Q: What does HISS give for silver substituting for nickel in Y12Ni6Sn in Im-3, cubic (1 in every 12 substituted)?
A: The N(E) within ~0.4 eV of E_F is 0.616 states/eV per atom.

Q: What does r2SCAN+D3(BJ) give for Ca substituting for Ru in RuAl2 in Fddd (1 in 8) (remark: doubtful)?
A: The total spin magnetic moment of the cell is 0.222 Bohr magnetons and the maximum local spin moment is 0.026 Bohr magnetons.

Task: estimate the r2SCAN result for nitrogen substituting for oxygen (site 1 of 4) in CoP2O7 in C2, monoclinic (1 in every 21 substituted) (remark: doubtful).
Answer: total spin magnetic moment of the cell 2 Bohr magnetons and maximum local spin moment 0.715 Bohr magnetons

Task: estimate the PBEsol result for a slab model of the (010) surface of Sr2Ag2Ge (film thickness ~12 Å, plane indexed on the ordered lattice).
Answer: N(E) within ~0.2 eV of E_F 0.443 states/eV per atom

Q: What does r2SCAN+D3(BJ) give for a 2D slab of GeSbSe in C2/m, monoclinic (1L)?
A: The E_form is 0.02 eV/atom.

Q: What does PET-MAD-S 1.6 (machine-learned potential) give for the (11-20) surface of K4MgCdSn2 in P-6m2 (13.0 Å film)?
A: The surface energy per unit area is 0.35 J m-2.

Task: estimate the r2SCAN result for Sr2RuCoO6 in C2/m.
Answer: lattice parameter a 9.596 Å, lattice parameter b 5.485 Å and cell length c 5.546 Å

Q: What does HSE06 give for the (110) surface of MgAuAg3 in Cmcm (7.9 Å film)?
A: The computed bandgap is 0.00 eV.